## cubic K2AgSb3O9 [Pn-3, cubic], V_O, Wyckoff position 12f (0.61, 0.25, 0.25)
DD-RSH-CAM results
remark: further charges may be stable
transition level above valence band (+2/+1): 3.18 eV
transition level below conduction band (+2/+1): 1.72 eV
transition level above valence band (+1/0): 3.37 eV
transition level below conduction band (+1/0): 1.53 eV

## α-BaZn2As2 [Pnma, orthorhombic], V_As, direct coordinates 0.35 0.25 0.04, Wyckoff symbol 4c
DD-RSH-CAM results
remark: further charges may be stable
transition level above valence band (+1/0): 0.75 eV
transition level below conduction band (+1/0): 0.00 eV

## orthorhombic Rb4Mg3H10 [Cmce, orthorhombic], V_Mg, Wyckoff position 4a at (0, 0, 0), chemical potentials set by the host's decomposition phases
r2SCAN with HSE06 band edges results
formation energy with Fermi level in mid gap: 2.26 eV

## monoclinic ScVO2(SeO3)2 [P21/c, monoclinic], O_i, under the most favorable growth conditions for the defect
r2SCAN with HSE06 band edges results
remark: further charges may be stable
formation energy with Fermi level in mid gap: 1.45 eV

## Na2BeB2O5 [C2/c], Li on Be's site
HSE06 results
remark: further charges may be stable
transition level above valence band (+1/0): 1.20 eV
transition level below conduction band (+1/0): 5.56 eV
transition level above valence band (0/-1): 1.37 eV
transition level below conduction band (0/-1): 5.39 eV

## In8As7P [F-43m], C on As's site, site 4a at 0 0 0
r2SCAN+rVV10 with HSE06 band edges results
transition level above valence band (0/-1): 0.03 eV
transition level below conduction band (0/-1): 0.51 eV

## rhombohedral K2LiAlF6 [R-3m], (01-12) surface, ending in K over F, from the bulk band edges
r²SCAN results
electron affinity: -1.2 eV

## orthorhombic BaZn2Si2O7 [Cmcm, orthorhombic], (001) face, top layer a half-occupied layer of Zn, then 2 O
r²SCAN results
empty surface states below conduction bottom: 0.12 eV
tensile surface stress averaged over directions: 1.0 N/m